First-principles data

CsMnTe2 in P-1, neutral Te vacancy (3-fold site), 32-atom cell
functional: N12
remark: doubtful: the moment doesn't fit the electron count, so bands are partly filled on this k-mesh
computed highest occupied to lowest unoccupied eigenvalue gap: 0.000 eV

Ga4AlP3Sb2 in Cm
functional: DFT-HSE06
cell volume per atom: 23.5 Å³/atom

Ag5Al3 in C2/m, (100) surface, slab thickness = 9.2 Å
functional: DFT-HSE06
E_vac − E_F: 4.25 eV

Ba4Cu2Au in C2/m
functional: PET-OMat-S (machine-learned potential)
arithmetic mean of the Voigt and Reuss shear moduli: 7.53 GPa
aggregate Young's modulus Y (VRH): 19.67 GPa
frequency of the highest optical mode at Γ in the computed cell: 115.7 cm-1
Poisson's ratio ν_H in the Hill approximation: 0.306
longitudinal sound velocity v_l (polycrystalline): 2.273 km/s
polycrystalline shear wave velocity: 1.200 km/s

Cd3Se2Te in Fdd2, (010) surface, slab thickness = 6.6 Å
functional: DFT-HSE06
E_vac − E_CBM: 3.74 eV

ZrTiPd2 in P4/mmm
functional: DFT-PBEsol
lowest ω_opt(Γ) (< 0 if imaginary): 106.7 cm-1

CuCdGaS3 in Cm, (010) surface, slab thickness = 7.7 Å
functional: HSE12s
valence band maximum below the vacuum level: 6.23 eV

sodium nickel oxide in Pmmn, (100) surface, slab thickness = 11.2 Å
functional: DFT-HSE06
remark: doubtful: it includes the strain energy of another functional's geometry
surface formation energy: 0.45 J m-2

Ga2AlNAs2 in Cm
functional: r²SCAN-L
DOS near E_F (about ±0.4 eV): 0.031 states/eV per atom

YMn2PN in Cmcm, (100) surface, slab thickness = 7.1 Å
functional: DFT-HSE06
net magnetic moment μ: 1.56 μB per atom

indium vanadate-V, point defect C_O (4-fold site), 1 in every 32 substituted
functional: DFT-HSE06
remark: doubtful: the cells may differ in a second way, such as a distortion that only some of them made, so their differences needn't come from the stated change
cell length a: 4.755 Å
cell length b: 5.804 Å
c: 5.116 Å
per-atom volume change ΔV/V_0: 6.685 %

Mn6GaGe in P-6m2, point defect Fe_Mn (site 2 of 2), 1 in every 18 substituted
functional: DFT-PBEsol
remark: doubtful
cell length a: 5.069 Å
c: 4.106 Å
average nearest-neighbor distance at the 12-coordinate dopant site: 2.531 Å
per-atom volume change ΔV/V_0: 1.309 %

RbLiCrO4 in P31c, point defect F_O (5-fold site), dopant: F, 4.17%
functional: MS0
total spin magnetic moment of the cell: 0.998 Bohr magnetons
highest spin moment of any atom: 0.957 Bohr magnetons

Sc2SbAsS6 in Pm
functional: r²SCAN+D3(BJ)
Sb–neighbour distance averaged over the 3 closest atoms: 2.531 Å
As–neighbour distance averaged over the 3 closest atoms: 2.374 Å

CdGeO3 in C2/c, (001) surface, 10.5 Å film
functional: DFT-HSE06
computed smallest direct gap: 2.943 eV

Th2S2SeH2 in R-3m, 2D sheet, 3-layer-thick film
functional: rVV10
remark: doubtful
orientationally averaged effective hole mass (harmonic average): 0.990 m0

Au2Ag5Zn4 in C2/m, Ga substituting for Zn (next to 7 Ag, 2 Au and 3 Zn), 1 in 12
functional: optB88-vdW
remark: doubtful: it includes the strain energy of another functional's geometry
ΔE_sub: 0.21 eV

ZrZnInAl in Pmmm, point defect Pb_In, 1 in every 8 substituted
functional: DFT-r2SCAN
ΔE_sub: 1.00 eV

Ta2CrS5Se in Cm
functional: OFR2
computed bandgap: 0.00 eV

AuSn5P4 in I4/mmm
functional: PET-MAD-S 1.6 (machine-learned potential)
enthalpy of formation: 0.00 eV per atom

Pd4NiCuSn2 in Pmmm, point defect V_Sn^{0}, 32-atom supercell, referenced to the pure elements
functional: vdW-DF2
remark: doubtful: it includes the strain energy of another functional's geometry
energy of formation: -0.17 eV

Ag2Al in C2/m, (100) surface, slab thickness = 4.9 Å
functional: DFT-PBEsol
computed bandgap: 0.00 eV

AgSn4Sb5 in I4/mmm, (110) surface, 12.0 Å film
functional: SOGGA
E_vac − E_F: 4.46 eV

Ag9BS6 in P1
functional: rev-vdW-DF2
computed largest energy gap near the Fermi level: 0.307 eV
computed highest occupied to lowest unoccupied eigenvalue gap: 0.307 eV